First-principles data

* Bi3SbTe6 [R-3m, no. 166]: r2SCAN+rVV10 density 7.29 g cm⁻³, decomposition energy ΔEd (compound minus competing phases) -2 meV/atom, cohesive energy per atom 2.78 eV per atom
* MgAlSn [I4/mmm]: r²SCAN density 4.28 g cm⁻³, decomposition energy ΔEd (compound minus competing phases) 163 meV/atom, cohesive energy per atom 2.82 eV per atom, N(EF) 0.36 per eV per atom
* cesium lithium niobium telluride Cs2LiNbTe4 [Fddd, no. 70]: r2SCAN+rVV10 density 4.48 g cm⁻³, decomposition energy ΔEd (compound minus competing phases) 25 meV/atom, cohesive energy per atom 3.47 eV per atom
* zirconium nitride Zr6N [P-31m, no. 162]: r²SCAN density 6.43 g cm⁻³, decomposition energy ΔEd (compound minus competing phases) 18 meV/atom, cohesive energy per atom 6.14 eV per atom, N(EF) 0.84 per eV per atom
* barium niobium oxide Ba4Nb2O9 [P321, no. 150]: r²SCAN density 5.64 g cm⁻³, decomposition energy ΔEd (compound minus competing phases) -29 meV/atom, cohesive energy per atom 6.27 eV per atom
* La4GeTe3 [Cmmm, no. 65]: r2SCAN+rVV10 density 6.32 g cm⁻³, decomposition energy ΔEd (compound minus competing phases) 2 meV/atom, cohesive energy per atom 5.25 eV per atom, N(EF) 0.42 per eV per atom
* ZnInAsTe [Pmn2_1, no. 31]: r2SCAN+rVV10 density 5.65 g cm⁻³, decomposition energy ΔEd (compound minus competing phases) 8 meV/atom, cohesive energy per atom 2.91 eV per atom
* cobalt manganese vanadium oxide CoMnV4O12 [C2, no. 5]: r2SCAN+U density 3.43 g cm⁻³, decomposition energy ΔEd (compound minus competing phases) -2 meV/atom
* Sr-Zn compound Sr3Zn4 [Immm, no. 71]: r²SCAN density 4.32 g cm⁻³, decomposition energy ΔEd (compound minus competing phases) 2 meV/atom, cohesive energy per atom 1.83 eV per atom, N(EF) 0.90 per eV per atom
* hexagonal gallium sesquisulfide [P6_1, no. 169]: r²SCAN density 3.56 g cm⁻³, decomposition energy ΔEd (compound minus competing phases) -32 meV/atom, cohesive energy per atom 3.70 eV per atom [experiment: Ga2S3 (Cc): density 3.7 g/cm³, cohesive energy 3.92 eV per atom (heats of formation)]
* corundum-type indium sesquioxide [R-3c, no. 167]: r2SCAN+rVV10 density 7.29 g cm⁻³, decomposition energy ΔEd (compound minus competing phases) 16 meV/atom, cohesive energy per atom 4.66 eV per atom [experiment: density 7.3115 g/cm³ (α, corundum); In2O3 (Ia-3): cohesive energy 4.49 eV per atom]
* copper indium gallium sulfide Cu2InGaS4 [I-4, no. 82]: r²SCAN density 4.59 g cm⁻³, decomposition energy ΔEd (compound minus competing phases) 4 meV/atom, cohesive energy per atom 3.78 eV per atom
* eta carbide (Fe2C): OFR2 density 7.36 g cm⁻³, N(EF) 0.72 per eV per atom [experiment: Fe2C (phase not stated): density 7.16 g/cm³ (X-ray density)]
* niobium phosphide Nb3P [Pm-3n, no. 223]: r²SCAN density 8.01 g cm⁻³, decomposition energy ΔEd (compound minus competing phases) 227 meV/atom, cohesive energy per atom 6.17 eV per atom, N(EF) 0.38 per eV per atom [experiment: Nb3P (P42/n): density 7.875 g/cm³ (X-ray)]
* chromium cobalt silicide CrCoSi [Pnma, no. 62]: r²SCAN density 6.43 g cm⁻³, decomposition energy ΔEd (compound minus competing phases) -62 meV/atom, cohesive energy per atom 4.68 eV per atom
* palladium germanide Pd13Ge2 [P-1, no. 2]: r2SCAN+rVV10 density 11.49 g cm⁻³, decomposition energy ΔEd (compound minus competing phases) 32 meV/atom, cohesive energy per atom 4.62 eV per atom, N(EF) 0.66 per eV per atom
* HfW2O8 [C2/c]: r²SCAN density 7.96 g cm⁻³, decomposition energy ΔEd (compound minus competing phases) 32 meV/atom, cohesive energy per atom 6.78 eV per atom
* beta-gallium(II) sulfide: r2SCAN+rVV10 density 3.93 g cm⁻³, decomposition energy ΔEd (compound minus competing phases) -91 meV/atom, cohesive energy per atom 3.83 eV per atom [experiment: density 3.8 g/cm³]
* LaCuOSe [P4/nmm]: r²SCAN density 6.81 g cm⁻³, decomposition energy ΔEd (compound minus competing phases) -41 meV/atom, cohesive energy per atom 5.52 eV per atom
* zirconium molybdenum phosphide ZrMoP [P-62m, no. 189]: r²SCAN density 7.57 g cm⁻³, decomposition energy ΔEd (compound minus competing phases) -35 meV/atom, cohesive energy per atom 5.98 eV per atom, N(EF) 0.38 per eV per atom
* La2AlTe [Cmcm]: r2SCAN+rVV10 density 5.60 g cm⁻³, decomposition energy ΔEd (compound minus competing phases) 36 meV/atom, cohesive energy per atom 4.80 eV per atom, N(EF) 0.54 per eV per atom
* scandium tantalum carbide ScTa4C4 [I4/m, no. 87]: r²SCAN density 12.03 g cm⁻³, decomposition energy ΔEd (compound minus competing phases) 0 meV/atom, cohesive energy per atom 8.15 eV per atom, N(EF) 0.18 per eV per atom
* calcium bismuth oxide CaBi2O5 [Pbca, no. 61]: r2SCAN+rVV10 density 7.39 g cm⁻³, decomposition energy ΔEd (compound minus competing phases) 14 meV/atom, cohesive energy per atom 4.43 eV per atom
* hexagonal dysprosium(III) hydroxide: r2SCANh density 5.96 g cm⁻³, decomposition energy ΔEd (compound minus competing phases) -24 meV/atom [experiment: density 5780 kg/m³, or 5.78 g/cm³ (hexagonal)]